Computed values

## chalcopyrite BeSnAs$_2$(101) slab
r2SCAN meta-GGA results
surface energy γ: 0.83 J/m^2

## RhPdBe$_2$(210) slab (Fm$\bar{3}$m)
GGA-PBEsol results
surface energy γ: 2.67 J/m^2

## NO$_2$F(010) slab (Cmc2$_1$)
r²SCAN+rVV10 results
surface energy γ: 0.12 J/m^2

## NaLiGa6Sn2P8 (P3m1), (0001) surface
r²SCAN+rVV10 results
remark: may be polar
surface energy γ: 0.83 J/m^2